First-principles data

| formula | case | theory | remark | result |
|---|---|---|---|---|
| surface reaction SiCl₃OC(CH₃)(CHC(CH₃)(O))(ads) → SiCl₂OC(CH₃)(CHC(CH₃)(O))(ads) + Cl(ads) on CsCl-type RuSi(110) with Ru/Si termination | - | RPBE//rev-vdW-DF2 | - | transition-state energy relative to the gas-phase reactant 1.93 eV |
| α-silicon nitride | palladium interstitial | r2SCAN with HSE06 band edges | a lower state may be missing; such peaks were too low in GaN | photoluminescence peak energy for radiative recombination of a conduction-band electron with the defect in charge state +1 3.09 eV |
| Ge DB backed by three Ge atoms near the Ge(001)/GeO₂ interface | 1.5 Å into the Ge from interface 2, total charge 0, reaction: Ge• + HF → Ge-F + H | r2SCAN + transition-state theory with a kT/h prefactor | one path at one site in one model; the released atom ends up bonded, not free; more than one step, with one saddle converged; the reactants have a lower arrangement; not checked against measurements | log10 k_f (k_f in s⁻¹, ZPE-corrected) at 125 °C -0.3; log10 k_f (k_f in s⁻¹, ZPE-corrected) at 400 °C 5.3 |
| gaseous RhFCl2 | name: dichlorofluororhodium | ωB97M-V without VV10//ωB97X-D3(BJ) | not checked against measurements | α_iso (static, electronic) 10.2 Å3 |
| amorphous In-Ga-Zn oxide (In:Ga:Zn = 4:2:3) | O atom (neighbours In at 2.18 Å (which has 5 O), In at 2.20 Å (6 O), In at 2.28 Å (4 O), In at 2.30 Å (6 O); 5.05 Å from the defect) at an O vacancy (charge +1; the missing O was bonded to 2 In and 2 Zn; nearest metals In at 2.0 Å, Zn at 2.2 Å, Zn at 2.6 Å, In at 3.2 Å and In at 3.5 Å) | HSE06 on r2SCAN geometries | not checked against measurements; a learned potential made the glass; it may ionize in a larger cell; this form is never the stable one in HSE06 | ¹⁷O isotropic hfcc -102 MHz; smallest-magnitude ¹⁷O A-tensor principal component -92.0 MHz; intermediate-magnitude ¹⁷O A-tensor principal component -93.0 MHz; largest-magnitude principal value of the ¹⁷O hyperfine tensor -119 MHz |
| NaCl-type Al₀.₇₅Sc₀.₂₅N with Y substituting 16.7% of the cations | fully relaxed, single Al₂₈Sc₁₂Y₈N₄₈ SQS | HSE06 on r2SCAN+rVV10 geometries | this method missed its lab check | computed VBM–CBM gap (counting any defect levels) 2.02 eV |
| gaseous NbCp(CO)3 | - | r2SCAN-D4//ωB97X-D3(BJ) | - | E(triplet) − E(singlet) 11.9 kJ/mol |
| (0001) face of ruthenium with atomic oxygen adsorbed in one of every four hcp hollows (2×2 periodicity) | bis(ethylcyclopentadienyl)ruthenium adsorbed, supercell area 1.01 nm², p_gas = 10 Pa | transition-state theory on optB88-vdW//r2SCAN+rVV10 | not checked against measurements; crowded by its periodic images | log10(equilibrium coverage) of the molecularly adsorbed species at 250 °C, as a fraction of sites and with reactions neglected -0.9 |